According to HSE06 ΔSCF, an In atom (bonded to 4 O at 2.03 to 2.22 Å; 2.9 Å from the defect's centre; 5.7 Å into the amorphous InGaZnO4 from the other interface) at an O vacancy with added Cl (charge +1; 6.4 Å into the amorphous InGaZnO4 from the interface) in a stack of model 2 of the amorphous SiO2/amorphous InGaZnO4 heterostructure (remark: atoms' shifts narrowly missed their lab check; one small model of the interface; includes a wider rearrangement of the stack) has an In 3d binding energy shift relative to the average inside the defect-free amorphous InGaZnO4 of 0.28 eV. According to r2SCAN, a Ga atom (bonded to 4 O; 2.99 Å from the defect) at interstitial H (charge -1; as H on metal; nearest metals Ga at 1.6 Å, Ga at 1.8 Å, Ga at 2.8 Å, Ga at 2.9 Å and Ga at 3.0 Å) in Ga2O3 with an amorphous structure (remark: such values missed their lab check; a learned potential made the glass; usually not the lowest form at this charge) has a ⁷¹Ga quadrupolar coupling constant C_Q of 21.9 MHz and an EFG tensor asymmetry of 0.67. At the binary-encounter-Bethe (BEB) theory on G0W0 levels//ωB97X-D3(BJ) level, gaseous Ti(OEt) (name: ethoxotitanium) (remark: not checked against measurements; a ground state's spin is unsure) shows an electron-impact ionization rate constant (Maxwellian EEDF, Te = 2 eV) of 1.6e-15 m³/s, an electron-impact ionization rate constant (Maxwellian EEDF, Te = 3 eV) of 7.3e-15 m³/s, an electron-impact ionization rate constant (Maxwellian EEDF, Te = 5 eV) of 3e-14 m³/s and an electron-impact ionization rate constant (Maxwellian EEDF, Te = 10 eV) of 1.1e-13 m³/s. According to r2SCAN, Cl in an interstitial position (Cl(i)) in AlTiN2 (space group #141) (another low site, Cl takes a site of N and pushes that atom out, Cl next to 3 Al and 3 Ti and 5 N, host N displaced off the lattice sites, 0.10 Å from the nearest ideal N site) (remark: not checked against measurements; the small cell strains the interstitial, raising its energy) has a site energy relative to the r2SCAN ground-state site (Cl with 3 Al, 3 Ti, 5 N neighbours, host N off lattice sites), no zero-point correction of 0.04 eV. At the ωB97M-V/SMD//B3LYP-D4 level, the third transition state in the aqueous cleavage of the Si-N bond of SiF3-NHSi(NH2)3 (a cluster model of silicon nitride) by acid hydrolysis with H3O⁺ (3 further explicit waters, etchant at 1 mol/L, associative path; at this point: H transfer) shows a Wiberg bond order between the central Si and the leaving N of 0.59, an intrinsic atomic orbital partial charge on the central silicon atom of 1.99 e and an intrinsic atomic orbital (IAO) charge of the departing nitrogen of -1.08 e. According to optB88-vdW//rev-vdW-DF2, Ti(C6H6)2(ads) on the mixed Si–Ti termination of C54-TiSi2(131) (unit cell edges a < b < c) (remark: the same calculation in rev-vdW-DF2 missed its lab check on binding energies) has a ΔG_ads (harmonic approximation, 200 °C, 10 Pa) of -0.21 eV, a ΔG_ads (harmonic approximation, 300 °C, 10 Pa) of 0.05 eV and a ΔG_ads (harmonic approximation, 400 °C, 10 Pa) of 0.30 eV. According to HSE06-D3(BJ)//r²SCAN+rVV10 with a CCSD(T) cluster correction, the reaction O-H* + O-Ti(OEt)3* → (O)2Ti(OEt)2* + EtOH (later ligand exchange; following O-H* + Ti(OEt)4 → O-Ti(OEt)3* + EtOH; the grafted Ti is bonded to one O of the surface) on amorphous SiO2 with 4.1 OH per nm² (1.45 nm² cell) (remark: not checked against measurements; may be largely strain; one patch of a glass that a learned potential made) has an E(separated products) − E(initial state) of 1.16 eV, a ΔEr to the adsorbed state, before desorption of 0.10 eV and a desorption energy of the gas-phase product of 1.06 eV. According to RPBE + defect scattering theory, H at a vacancy of Ru near Ru on Al's site in ruthenium aluminide (space group #221) (remark: not checked against measurements; it's magnetic in only some functionals) has a residual resistivity per atomic percent in the dilute limit of 13.8 μΩ cm per at.%.